Calculated properties

(101)-oriented alpha-cristobalite SiO₂ with 4.9 Q3 Si-OH surface sites per nm², band of the Si-O stretch of OH bonded to Si (mixed with the motion of the slab's own bonds; the higher in wavenumber of 2 such; one mode per cell) at the reacting site before the step O-HfCl3* + H2O → O-HfCl2(OH)* + HCl (earlier: HfCl4 binds at O-H and loses Cl as HCl), simulation cell of 1.6 nm²; r²SCAN+rVV10 (remark: not checked against measurements); out-of-plane IR intensity per cell: 5.1 km/mol